DFT results

transition-state theory on HSE06-D3(BJ)//r2SCAN+rVV10 predicts that the reaction [C4H7O2]* + Ru(EtCp)2 → EtCp* + [C4H7O2]Ru(EtCp) (Ru(EtCp)2 = bis(ethylcyclopentadienyl)ruthenium) at a full inhibitor layer of butanoic acid (bound by nPrCOOH + NH2* → C4H7O2* + NH3; 4.3 per nm²), less one molecule per cell, on a-Si3N4 surface bearing 4.3 NH2 groups and 4.3 NH groups per nm² (1.16 nm² surface unit cell, gas-phase pressure of 10 Pa) (remark: not checked against measurements; from a constrained structure, not a true saddle; its edge-sharing tetrahedra may be unusually reactive; one patch of a glass that a learned potential made; the final products' energy is unknown; the slab has a lower form; with estimated vibrations) has a log10 of the net rate per site in s⁻¹ at 150 °C, ignoring competing reactions of -59.6, a log10 of the net rate per site in s⁻¹ at 250 °C, ignoring competing reactions of -48.5 and a log10 of the net rate per site in s⁻¹ at 350 °C, ignoring competing reactions of -40.9.
transition-state theory on rev-vdW-DF2//r2SCAN+rVV10 gives the reaction Ru(tmm)(CO)3 → Ru(tmm)(CO)2* + CO (Ru(tmm)(CO)3 = tricarbonyl(trimethylenemethane)ruthenium) at a full inhibitor layer of acetylacetone (enol) (bound by Hacac + OH* → C5H7O2* + H2O; 3.1 per nm²), less one molecule per cell, on amorphous Ta2O5 with 4.7×10¹⁴ OH/cm² (1.27 nm² surface unit cell, gas-phase pressure of 10 Pa) (remark: not checked against measurements; an unconfirmed saddle; one patch of a glass that a learned potential made; the slab has a lower form; with estimated vibrations) a log10 of the net rate per site in s⁻¹ at 150 °C, ignoring competing reactions of -11.0, a log10 of the net rate per site in s⁻¹ at 250 °C, ignoring competing reactions of -8.8 and a log10 of the net rate per site in s⁻¹ at 350 °C, ignoring competing reactions of -7.3.
transition-state theory on r2SCAN+rVV10 gives the reaction C2H2N3* + H* → triazole at a full inhibitor layer of 1,2,4-triazole (bound by triazole + OH* → C2H2N3* + H2O; 4.2 per nm²) on amorphous HfO2 with 6.7×10¹⁴ OH/cm² (slab cell with a surface area of 1.19 nm²) (remark: this method missed its lab check on layers' densities and losses; one patch of a glass that a learned potential made; other bonds change too; the loss may only thin the layer) a log10 of the net rate per site in s⁻¹ at 150 °C, ignoring competing reactions of -3.7, a log10 of the net rate per site in s⁻¹ at 250 °C, ignoring competing reactions of 0.5, a log10 of the net rate per site in s⁻¹ at 350 °C, ignoring competing reactions of 3.4 and a log10 of the net rate per site in s⁻¹ at 450 °C, ignoring competing reactions of 5.3.
transition-state theory on optB88-vdW//r2SCAN+rVV10 predicts that the reaction [C6H6N]* + MoCl5 → Cl* + [C6H6N]MoCl4 at a full inhibitor layer of aniline (bound by aniline + OH* → C6H6N* + H2O; 2.7 per nm²) on amorphous MoO3 with 4.1 OH/nm² (model of the native oxide on Mo) (1.46 nm² surface unit cell, gas-phase pressure of 10 Pa) (remark: not checked against measurements; a structure isn't fully relaxed; from a constrained structure, not a true saddle; one patch of a glass that a learned potential made; with estimated vibrations) has a log10 of the net rate per site in s⁻¹ at 250 °C, ignoring competing reactions of -3.7, a log10 of the net rate per site in s⁻¹ at 400 °C, ignoring competing reactions of -3.0 and a log10 of the net rate per site in s⁻¹ at 550 °C, ignoring competing reactions of -2.5.